DFT results

BaBi₂O₆ (P-31m, trigonal), bands: hse06, direction: fastest, kelvin: 300, field: 100, length: 50 by ensemble Monte Carlo (on r2SCAN's valleys corrected by HSE06) -> maximum drift velocity of electrons 1.51 10⁷ cm/s, field at which electrons reach 90% of their maximum velocity 360 kV/cm, drift velocity of electrons at 100 kV/cm 0.64 10⁷ cm/s, mean energy of electrons at 100 kV/cm 0.051 eV, mean velocity of electrons over their first 50 nm at 100 kV/cm 0.62 10⁷ cm/s, electron mobility along the field by Monte Carlo 79 cm²/(V s)
Ag₂SiSe₃ (P2₁/c, monoclinic) by r²SCAN -> net moment 0.00 μB/atom
orthorhombic ZnSiN₂ (Pna2₁, orthorhombic), carriers: holes by HSE -> hole mass in HSE06 without spin-orbit coupling, in the lightest direction 0.57 mₑ, hole mass in HSE06 without spin-orbit coupling, in the heaviest direction 3.79 mₑ, assured density-of-states mass of the holes in HSE06 without spin-orbit coupling 3.05 mₑ, complexity factor of the holes in HSE06 without spin-orbit coupling 4.6, assured complexity factor of the holes in HSE06 without spin-orbit coupling 4.2, least vertical distance from the holes' band to the next, near its edge, in HSE06 without spin-orbit coupling 0.00 eV
NaZr₃N₄ (R-3m, rhombohedral) by G₀W₀@r2SCAN -> lifetime of electrons at 2 eV by G0W0 4.1 fs, inelastic mean free path of electrons at 2 eV by G0W0 1.6 nm, inelastic mean free path of electrons at 5 eV by G0W0 0.7 nm
VMo7 (P4/mmm) by r²SCAN -> resistivity at 300 K of a square wire 8 nm wide in r2SCAN, with any correction for spin-orbit coupling 15.8 μΩ cm, Drude lifetime of the electrons at 300 K 14.4 fs, phonon-limited resistivity at 77 K by Ziman's formula in r2SCAN, with any correction for spin-orbit coupling 0.62 μΩ cm, plasma energy in r2SCAN 7.27 eV, rise of the phonon-limited resistivity with temperature at 300 K in r2SCAN, with any correction for spin-orbit coupling 0.389 % per K, ratio of the highest to the lowest resistivity by direction in r2SCAN, with any correction for spin-orbit coupling 1.05
Co3Al2B2 (P2/m) by r2SCAN, from the optical spectrum -> plasma energy of the free electrons 3.00 eV
KTa₂Se₄ (Pm, monoclinic), start: r²SCAN by G₀W₀@r2SCAN -> lifetime of electrons at 2 eV by G0W0 2.9 fs, inelastic mean free path of electrons at 2 eV by G0W0 1.3 nm, lifetime of holes at 2 eV by G0W0 3.7 fs, inelastic mean free path of holes at 2 eV by G0W0 1.12 nm, inelastic mean free path of electrons at 5 eV by G0W0 0.6 nm
LiTiPt₂ (I4/mmm, tetragonal) by r²SCAN -> bulk modulus 179 GPa
CuGa₂AsTe₂ (I-4m2, tetragonal) by HSE -> calculated least direct gap 0.86 eV, calculated band gap with spin-orbit coupling 0.67 eV, density 5.68 g/cm³, energy above competing phases 18 meV/atom
YNi₃Si₂ (P6/mmm, hexagonal) by r2SCAN, for the best-conducting or the mean polarisation (remark: above a zero of ε1 at 1.98 eV that is too damped to count) -> energy of the lowest plasmon for the best-conducting or the mean polarisation 18.33 eV
Sc₆BeTe₂ (P-62m, hexagonal) by r2SCAN+rVV10 -> net moment 0.00 μB/atom
BaSr₂O₃ (P-3m1, trigonal) by PBE0 -> net moment 0.00 μB/atom
SrPd₂Zn₃ (P6/mmm, hexagonal) by r²SCAN -> phonon-limited resistivity at 300 K 12.3 μΩ cm
Sr2Mn3O8 (C2/m) by r²SCAN -> net moment 0.00 μB/atom
Sb₄Se₃S₃ (P2₁/m, monoclinic) by r2SCAN+rVV10 with independent particles and HSE06's gap -> spread of the onset of absorption between polarisations 0.29 eV, electronic permittivity by independent particles 12.50, absorption coefficient at 589 nm 7.56 per μm
Sr₂V₃O₈ (C2/m, monoclinic) by r2SCAN+U -> density 4.46 g/cm³, energy above competing phases 71 meV/atom